MgSc2Mn (P4/mmm), (110) surface, 4.5 Å film by DFT-HSE06 (remark: doubtful: it includes the strain energy of another functional's geometry) => surface energy 0.96 J m-2
α-silver gallium oxide (#166) by DFT-r2SCAN => GH 48.57 GPa, Hill Young's modulus EH 132.3 GPa, C11 259.1 GPa, C12 94.66 GPa, C13 79.75 GPa, C33 449.3 GPa